DFT-r2SCAN predicts that Cs3BiF6 [R-3] has a cell volume per atom of 27 Å³/atom.

r2SCANh gives Hg4SiS6 [Cc] a calculated smallest valence-to-conduction band separation at the same k-point of 1.29 eV, a calculated band gap in the presence of spin-orbit coupling of 1.26 eV, a density of 6.50 g cm⁻³ and a decomposition energy (negative if stable) of 11 meV per atom. Measurements on it find a density of 6.67 g/cm³ (monoclinic).

DFT-PBE gives TbPd2Zn [Fm-3m] a density of 9.92 g cm⁻³, a decomposition energy (negative if stable) of 80 meV per atom and a total density of states (TDOS) at E_F of 0.53 per eV per atom.

DFT-r2SCAN gives BaPaO3 [Pm-3m] a cell volume per atom of 18 Å³/atom.